First-principles data

Pb3SiO8 in Immm | DFT-HSE06 | theoretical least direct gap 0.72 eV